First-principles data

Task: estimate the r²SCAN result for cubic PuIn7 in Fm-3m, cubic (remark: the magnetic order is undecided).
Answer: net magnetic moment 0.73 μB/atom

Task: estimate the r²SCAN result for the He interstitial (He_i) in orthorhombic CaIrCu in Imma, orthorhombic.
Answer: binding energy of one added He atom -2.08 eV, volume that one added He atom takes up 6.2 Å³ and change of the cell's net moment with one He atom added -0.13 μB

Q: What does RPBE give for a cubic HfZrRu2(110) slab in Fm-3m, cubic (remark: on (110), O next to Zr, H to Ru and Zr)?
A: The barrier to splitting adsorbed H2O in RPBE is 0.35 eV and the transition-state energy for splitting H2O in RPBE is -0.23 eV.

Q: What does r²SCAN, harmonic give for rhombohedral HfZrN2 in R-3m, rhombohedral?
A: The lowest optical phonon at Γ (negative if imaginary) by r2SCAN is 137 cm⁻¹, the highest phonon at Γ without the LO shift by r2SCAN is 515 cm⁻¹, the lowest phonon among the waves that double the cell (negative if imaginary) by r2SCAN is 89 cm⁻¹, the most imaginary phonon (negative, or 0 if there is none) by r2SCAN is 0 cm⁻¹, the top of the phonon spectrum by r2SCAN is 531 cm⁻¹ and the mean phonon frequency by r2SCAN is 322 cm⁻¹.

Task: estimate the HSE06 result for CaSb2S2F4 in I4/mmm.
Answer: theoretical band gap 2.33 eV

Task: estimate the HSE06 with spin-orbit coupling where it matters, averaged at 300 K, over all directions result for iridarsenite (IrAs2).
Answer: mean hole mass in HSE06 0.42 mₑ

Task: estimate the vdW-DF3-opt2 result for Y2I3 in C2/m.
Answer: theoretical band gap 0.38 eV

Task: estimate the r²SCAN result for a hexagonal Zr3Cu3Sn3H2(30-32) slab in P-62m, hexagonal (remark: on (30−32), C next to Zr, H to Cu and Zr).
Answer: barrier to splitting adsorbed CH4 in r2SCAN 0.79 eV, barrier to splitting gaseous CH4 in r2SCAN 0.476 eV, energy of CH4's fragments side by side in r2SCAN -0.18 eV and transition-state energy for splitting CH4 in r2SCAN 0.48 eV

Q: What does r²SCAN give for orthorhombic DyMgCo in Cmcm, orthorhombic?
A: The bulk modulus is 54 GPa.

Q: What does r²SCAN give for cubic Ti8C7 in Fm-3m, cubic?
A: The shear modulus is 177 GPa and the Young's modulus is 426 GPa.

Q: What does r²SCAN give for Gd2Co2Al in Immm?
A: The formation energy is -0.23 eV/atom.

Task: estimate the the study of a defect (r²SCAN, against HSE06's band edges, with one trapped carrier's self-interaction removed) result for Rb on the Ba site (Rb_Ba) in trigonal BaCa2O3 in P-3m1, trigonal.
Answer: defect's formation energy in mid-gap, under the growth that favours it -0.86 eV and defect's formation energy in mid-gap on its cheapest site, under the growth that favours it -0.86 eV

Q: What does the study of a defect (r²SCAN+rVV10, against HSE06's band edges, with one trapped carrier's self-interaction removed) give for Ge on the Te site (Ge_Te) in rhombohedral Zn2TeSe in R3m, rhombohedral?
A: The defect's formation energy in mid-gap, under the growth that favours it is 1.76 eV and the defect's formation energy in mid-gap on its cheapest site, under the growth that favours it is 1.76 eV.

Q: What does r²SCAN+rVV10 give for orthorhombic ThTcGe2 in Pnma, orthorhombic?
A: The net magnetic moment is 0.00 μB/atom.

Task: estimate the the study of doping limits (r²SCAN+rVV10, against HSE06's band edges) result for rhombohedral Mg3In2S6 in R3, rhombohedral.
Answer: n-type doping limit below the conduction-band bottom 0.26 eV

Q: What does r²SCAN+rVV10 give for Tl3NbSe4 in I-43m?
A: The net magnetic moment is 0.00 μB/atom.

Q: What does r²SCAN+rVV10 give for an orthorhombic BiIn2S4(001) slab in Imma, orthorhombic?
A: The surface energy is 0.28 J/m2.

Task: estimate the r²SCAN result for a monoclinic FeZr3I3(001) slab in P21/m, monoclinic (remark: on (001), next to Zr).
Answer: barrier to splitting adsorbed H2 in r2SCAN 0.80 eV, barrier to splitting gaseous H2 in r2SCAN 0.691 eV, energy of H2's fragments side by side in r2SCAN 0.58 eV and transition-state energy for splitting H2 in r2SCAN 0.69 eV

Task: estimate the RPA on RPBE's orbitals, for r²SCAN's lowest face result for tetragonal Bi2O2Se in I4/mmm, tetragonal.
Answer: surface energy by the RPA 0.50 J/m²

Task: estimate the HSE06 result for monoclinic AgAsO3 in C2/c, monoclinic.
Answer: theoretical band gap 2.31 eV

Q: What does HSE06 give for tetragonal AgGa5Se4S4 in P-4, tetragonal?
A: The theoretical band gap is 2.02 eV.

Q: What does derived from a search for surface states (r²SCAN) give for orthorhombic Ca2GeO4 in Pnma, orthorhombic?
A: The share of the crystal's semilocal gap that the face keeps is 88 %.

Task: estimate the r²SCAN result for a dilute Ge solute in V4GaC3 in P63/mmc.
Answer: heat of solution of Ge on C's site 4.02 eV, heat of solution of Ge on C's site at saturation 4.02 eV and change of volume by one atom of Ge on C's site 12.0 Å³

Task: estimate the RPBE result for an orthorhombic NbMoNi6(001) slab in Pmm2, orthorhombic.
Answer: adsorption energy of CO by RPBE -1.50 eV